Computed values

crystal & space group & system & method & magnetic moment per atom [μ_B/atom] \\
\hline
orthorhombic CuGeO3 & Pmma & +3% shear strain between [001] and [100] & r2SCAN+D3(BJ) & 0.20 \\
SrV10O15 & Cmce & - & optB88-vdW & 0.23 \\
VNi2Si3 & Fmmm & - & r²SCAN & 0.16 \\
Ca$_{2}$Co$_{2}$CuO$_{5}$ & Amm2, no. 38 & - & optPBE-vdW & 0.35 \\
V$_{2}$MoO$_{6}$ & P$\bar{3}$1m, no. 162 & on the lattice of Ta2MoO6 & r²SCAN & 0.44 \\
RbMnSb & P4/nmm & on the lattice of RbMnAs & BEEF-vdW & 0.00 \\
Co$_{4}$NiPt$_{4}$Cu & Cm, no. 8 & at 3 GPa & HSE06 & 1.02 \\
MnFe$_{5}$CoGe & Cm, no. 8 & - & GGA-PBEsol & 1.73 \\
Fe$_{7}$Ir & I4/mmm, no. 139 & - & MS0 & 2.18 \\
Ca$_{2}$FePbO$_{6}$ & I4/m, no. 87 & on the lattice of Sr2FePbO6 & r²SCAN & 0.40 \\
Na$_{2}$CoS$_{2}$ & Ibam, no. 72 & - & GGA-PBEsol & 0.59 \\
chromium(II) sulfide (CrS) & P6$_{3}$/mmc, no. 194 & -1.2% biaxial strain in the (0001) plane & LDA & 0.00 \\
Hf$_{4}$Fe$_{3}$Pt & Pmmm, no. 47 & spins ferromagnetic & r²SCAN & 0.23 \\
ScPd2Ni & P4/mmm & spins ferromagnetic & r²SCAN & 0.10 \\
L12 PtCo$_{3}$ & - & - & LDA & 1.31 \\
CoNiAgCu & Pmm2 & +1% uniaxial strain along [001], other dimensions held & HSE06 & 0.69 \\